[HSE] interstitial O near the interface of orthorhombic HfO2(100) on amorphous SiO2, 5.6 Å into the orthorhombic HfO2 from interface 2, bonded to 3 Hf + 1 O at charge 0, bonded to 3 Hf at charge -2 (remark: one site in one model; shallow levels aren't counted): stable charge with the Fermi level at the VBM of orthorhombic HfO2 = 0.00 e, stable charge with the Fermi level at the CBM of orthorhombic HfO2 = -2 e
[HISS] near-interface H interstitial in the o-HfO2(100)/a-Al2O3 stack, on the a-Al2O3 side, 3.6 Å from interface 1, bonds: 1 O at charge +1, 2 Al at charge -1 (remark: one site in one model; shallow levels aren't counted; includes a wider rearrangement of the stack): stable charge with the Fermi level at the VBM of orthorhombic HfO2 = 1 e, stable charge with the Fermi level at the CBM of orthorhombic HfO2 = -1 e